LDA predicts that GaScAl3N5 in P1 (remark: doubtful: it includes the strain energy of another functional's geometry) has a mixing enthalpy with respect to I-4 GaAl4N5 and I-4 GaSc4N5 of 34.38 meV atom⁻¹.